Simulation summary

We ran DFT-r2SCAN on hexagonal close-packed lutecium and found that its average DOS within approximately ±0.2 eV of the Fermi level is 1.680 states/eV per atom and its mean Fermi velocity ⟨v<sub>F</sub>⟩ is 2.966 10⁵ m/s.
When NbIr in Pmma (using the WIr cell parameters) is calculated with DFT-PBE, the average DOS within approximately ±0.2 eV of the Fermi level is 0.916 states/eV per atom.
We ran DFT-PBEsol on Ba<sub>2</sub>N (dibarium nitride) in R-3m and found that its average DOS within approximately ±0.2 eV of the Fermi level is 0.668 states/eV per atom, its mean Fermi velocity ⟨v<sub>F</sub>⟩ is 2.781 10⁵ m/s, its Drude plasma energy ħω_p averaged over directions is 2.234 eV, its unscreened plasma energy in the basal plane is 2.626 eV, its ħω_p,c is 1.087 eV and its bulk resistivity × MFP, directional mean is 29.34 10⁻¹⁶ Ω m².
We ran rSCAN on RuRhNiAl<sub>3</sub> in P4mm and found that its average DOS within approximately ±0.2 eV of the Fermi level is 0.248 states/eV per atom.
We ran RPBE on alpha-Ta2C in P-3m1 and found that its average DOS within approximately ±0.2 eV of the Fermi level is 0.242 states/eV per atom and its mean Fermi velocity ⟨v<sub>F</sub>⟩ is 4.261 10⁵ m/s.
Measurements on Au (Fm-3m) find a plasma energy of 9 eV (approximate, Drude plasma energy), a plasma energy of 8.89 eV (Drude fit to optical data) and a plasma energy of 8.83 eV (optical constants). When Au in I4/mmm is calculated with WC, the average DOS within approximately ±0.2 eV of the Fermi level is 0.284 states/eV per atom, the mean Fermi velocity ⟨v<sub>F</sub>⟩ is 13.44 10⁵ m/s, the Drude plasma energy ħω_p averaged over directions is 8.927 eV, the unscreened plasma energy in the basal plane is 8.939 eV, the ħω_p,c is 8.904 eV and the bulk resistivity × MFP, directional mean is 8.398 10⁻¹⁶ Ω m².
When Heusler LiAg2Sn in Fm-3m is calculated with DFT-PBEsol, the average DOS within approximately ±0.2 eV of the Fermi level is 0.232 states/eV per atom, the mean Fermi velocity ⟨v<sub>F</sub>⟩ is 12.00 10⁵ m/s, the VRH shear modulus G is 21.15 GPa, the polycrystalline Young's modulus (Hill) is 57.99 GPa, the C11 is 82.13 GPa and the C12 is 71.08 GPa.
When ScPt in Pm-3m (using the ScRu cell parameters) is calculated with rev-vdW-DF2, the average DOS within approximately ±0.2 eV of the Fermi level is 0.581 states/eV per atom and the mean Fermi velocity ⟨v<sub>F</sub>⟩ is 7.759 10⁵ m/s.
We ran DFT-r2SCAN on tetragonal yttrium dicarbide in I4/mmm (ε_[001] = -2%, uniaxial) and found that its average DOS within approximately ±0.2 eV of the Fermi level is 0.236 states/eV per atom, its mean Fermi velocity ⟨v<sub>F</sub>⟩ is 9.915 10⁵ m/s, its Drude plasma energy ħω_p averaged over directions is 7.115 eV, its unscreened plasma energy in the basal plane is 6.435 eV, its ħω_p,c is 8.309 eV and its bulk resistivity × MFP, directional mean is 10.44 10⁻¹⁶ Ω m².
When AuAg in P4/mmm is calculated with DFT-PBE, the average DOS within approximately ±0.2 eV of the Fermi level is 0.236 states/eV per atom and the mean Fermi velocity ⟨v<sub>F</sub>⟩ is 12.00 10⁵ m/s.
We ran DFT-r2SCAN on fluorite-type LuH2 in Fm-3m and found that its average DOS within approximately ±0.2 eV of the Fermi level is 0.181 states/eV per atom, its mean Fermi velocity ⟨v<sub>F</sub>⟩ is 7.695 10⁵ m/s, its Drude plasma energy ħω_p averaged over directions is 5.276 eV and its bulk resistivity × MFP, directional mean is 13.89 10⁻¹⁶ Ω m².
We ran DFT-r2SCAN on Zr<sub>2</sub>HfN<sub>3</sub> in P-3m1 and found that its average DOS within approximately ±0.2 eV of the Fermi level is 0.301 states/eV per atom, its VRH shear modulus G is 162.3 GPa, its polycrystalline Young's modulus (Hill) is 404.9 GPa, its C11 is 475.8 GPa, its C12 is 148.8 GPa and its C13 is 179.7 GPa.
We ran PW91 on InAuAgSb in P3m1 and found that its average DOS within approximately ±0.2 eV of the Fermi level is 0.366 states/eV per atom and its mean Fermi velocity ⟨v<sub>F</sub>⟩ is 9.113 10⁵ m/s.
When TiMo in Cmmm is calculated with DFT-PBE, the average DOS within approximately ±0.2 eV of the Fermi level is 1.228 states/eV per atom and the mean Fermi velocity ⟨v<sub>F</sub>⟩ is 4.355 10⁵ m/s.
When ZrTiC in R3m is calculated with DFT-PBEsol, the average DOS within approximately ±0.2 eV of the Fermi level is 0.528 states/eV per atom and the mean Fermi velocity ⟨v<sub>F</sub>⟩ is 3.301 10⁵ m/s.
When NiCuSn<sub>2</sub> in P-3m1 (using the AuCuSn<sub>2</sub> cell parameters) is calculated with DFT-PBEsol, the average DOS within approximately ±0.2 eV of the Fermi level is 0.520 states/eV per atom and the mean Fermi velocity ⟨v<sub>F</sub>⟩ is 7.034 10⁵ m/s.